Simulation summary

At the hybrid DFT (HSE06) level, Ni2CuGa (P4/mmm) (remark: doubtful) shows an average Fermi velocity of 5.663 10⁵ m/s.
At the DFT (r2SCAN) level, LaScS2 (R3m) (remark: doubtful) shows an average Fermi velocity of 3.474 10⁵ m/s.
At the DFT (LDA) level, HfSi (P6<sub>3</sub>/mmc, no. 194) (remark: doubtful) shows an average Fermi velocity of 5.017 10⁵ m/s.
At the DFT (r2SCAN) level, Sc2RuNi (P4/mmm) (at 10 GPa) (remark: doubtful) shows an average Fermi velocity of 4.247 10⁵ m/s.